| Crystal | Space group | Case | Method | Remark | Result |
|---|---|---|---|---|---|
| hexagonal ruthenium metal (Ru) | No. 194 | randomly distributed O interstitials, defect-to-lattice-site ratio 3.1:100 | GGA-PBEsol | - | shortest O–O distance 3.69 Å; closest O···Ru contact 1.87 Å; shortest Ru–Ru distance 2.35 Å |
| hexagonal tungsten carbide (WC) | No. 187 | oxygen atoms randomly occupying carbon lattice sites, concentration 24% on the carbon sublattice, 11.8 per 100 sites overall | GGA-PBEsol | - | shortest O–O distance 2.59 Å; closest O···C contact 2.58 Å; closest O···W contact 1.97 Å; shortest C–C distance 2.80 Å; closest C···W contact 2.08 Å; shortest W–W distance 2.55 Å |
| orthorhombic zirconium disilicide (ZrSi₂) | No. 63 | randomly distributed O interstitials, defect-to-lattice-site ratio 11.8:100 | GGA-PBEsol | - | shortest O–O distance 2.42 Å; closest O···Zr contact 2.06 Å; closest O···Si contact 1.65 Å; shortest Zr–Zr distance 3.37 Å; closest Zr···Si contact 2.59 Å; shortest Si–Si distance 2.30 Å |
| orthorhombic dinickel silicide (Ni₂Si) | No. 62 | randomly distributed O interstitials, defect-to-lattice-site ratio 3.1:100 | GGA-PBEsol | - | shortest O–O distance 3.56 Å; closest O···Si contact 1.73 Å; closest O···Ni contact 2.01 Å; shortest Si–Si distance 2.84 Å; closest Si···Ni contact 2.14 Å; shortest Ni–Ni distance 2.38 Å |
| cubic scandium trialuminide (Al₃Sc) | No. 221 | randomly distributed O interstitials, defect-to-lattice-site ratio 12.0:100 | GGA-PBEsol | - | shortest O–O distance 2.51 Å; closest O···Sc contact 2.08 Å; closest O···Al contact 1.80 Å; shortest Sc–Sc distance 3.84 Å; closest Sc···Al contact 2.69 Å; shortest Al–Al distance 2.71 Å |
| cubic tantalum mononitride (TaN) | No. 225 | oxygen atoms randomly occupying nitrogen lattice sites, concentration 24% on the nitrogen sublattice, 12.0 per 100 sites overall | GGA-PBEsol | the perfect host distorts too; the lattice partly rebuilt itself on relaxing; a cell changed shape, which a film might not allow | shortest O–O distance 2.36 Å; closest O···N contact 2.43 Å; closest O···Ta contact 1.95 Å; shortest N–N distance 2.56 Å; closest N···Ta contact 2.00 Å; shortest Ta–Ta distance 2.58 Å |
| tetragonal Ru₂Al₃ | No. 139 | randomly distributed O interstitials, defect-to-lattice-site ratio 3.0:100 | GGA-PBEsol | - | shortest O–O distance 2.45 Å; closest O···Ru contact 2.04 Å; closest O···Al contact 1.74 Å; shortest Ru–Ru distance 2.72 Å; closest Ru···Al contact 2.39 Å; shortest Al–Al distance 2.56 Å |
| a-Mo₃₀Si₄₅O₂₅ | - | formed by rapid cooling of the melt | GGA-PBEsol | its elements have begun to separate, so it may depend on the cell's size; a learned potential made the glass | shortest O–O distance 2.33 Å; smallest distance between oxygen and molybdenum atoms 2.00 Å; smallest distance between oxygen and silicon atoms 1.59 Å; shortest Mo–Mo distance 2.41 Å; smallest distance between molybdenum and silicon atoms 2.34 Å; shortest Si–Si distance 2.28 Å |
| RhAl | Pm-3m | randomly placed interstitial O atoms, 2.8 per 100 lattice sites | GGA-PBEsol | - | shortest O–O distance 2.47 Å; closest O···Al contact 1.75 Å; closest O···Rh contact 2.01 Å; shortest Al–Al distance 2.73 Å; closest Al···Rh contact 2.33 Å; shortest Rh–Rh distance 2.72 Å |
| orthorhombic platinum silicide (PtSi) | No. 62 | randomly distributed O interstitials, defect-to-lattice-site ratio 6.0:100 | GGA-PBEsol | the perfect host distorts too; many defects may have changed form on relaxing | shortest O–O distance 3.20 Å; closest O···Pt contact 2.03 Å; closest O···Si contact 1.65 Å; shortest Pt–Pt distance 2.50 Å; closest Pt···Si contact 2.26 Å; shortest Si–Si distance 2.52 Å |
| a-Mo₅₄Si₃₆O₁₀ | - | formed by rapid cooling of the melt | GGA-PBEsol | a learned potential made the glass | shortest O–O distance 2.39 Å; smallest distance between oxygen and silicon atoms 1.59 Å; smallest distance between oxygen and molybdenum atoms 1.93 Å; shortest Si–Si distance 2.33 Å; smallest distance between silicon and molybdenum atoms 2.36 Å; shortest Mo–Mo distance 2.42 Å |
| cubic molybdenum (Mo) | No. 229 | randomly distributed O interstitials, defect-to-lattice-site ratio 6.0:100 | GGA-PBEsol | not fully relaxed | shortest O–O distance 2.33 Å; closest O···Mo contact 1.94 Å; shortest Mo–Mo distance 2.36 Å |
| tetragonal titanium aluminide (TiAl) | No. 123 | randomly distributed O interstitials, defect-to-lattice-site ratio 11.8:100 | GGA-PBEsol | - | shortest O–O distance 2.69 Å; closest O···Al contact 1.81 Å; closest O···Ti contact 2.01 Å; shortest Al–Al distance 2.71 Å; closest Al···Ti contact 2.64 Å; shortest Ti–Ti distance 2.71 Å |
| cubic cobalt disilicide (CoSi₂) | No. 225 | randomly distributed O interstitials, defect-to-lattice-site ratio 12.1:100 | GGA-PBEsol | - | shortest O–O distance 2.39 Å; closest O···Co contact 1.83 Å; closest O···Si contact 1.67 Å; shortest Co–Co distance 2.82 Å; closest Co···Si contact 2.09 Å; shortest Si–Si distance 2.36 Å |
| orthorhombic titanium disilicide (TiSi₂) | No. 70 | randomly distributed O interstitials, defect-to-lattice-site ratio 11.9:100 | GGA-PBEsol | the interstitials may not be on their most stable site; not fully relaxed | shortest O–O distance 2.36 Å; closest O···Ti contact 1.92 Å; closest O···Si contact 1.66 Å; shortest Ti–Ti distance 2.92 Å; closest Ti···Si contact 2.37 Å; shortest Si–Si distance 2.29 Å |